DFT results

1. Nb(111)/w-Al0.67Sc0.33N(0001)/Nb(111) capacitor in short circuit, 8 cation planes thick, ordered alloy with zigzag chains of the rarer cation, bcc Nb strained to fit the film, abrupt single-domain model, at the interface that the polarization points toward: r2SCAN+rVV10 (remark: not checked against measurements; the electrode is strained by up to 5.3%) areal density of contacts from the film's N to the electrode's Nb 3.6 per nm², shortest length of contacts from the film's N to the electrode's Nb 2.18 Å, mean length of contacts from the film's N to the electrode's Nb 2.50 Å, areal density of contacts from the film's Al to the electrode's Nb 18.1 per nm², shortest length of contacts from the film's Al to the electrode's Nb 2.68 Å, mean length of contacts from the film's Al to the electrode's Nb 3.03 Å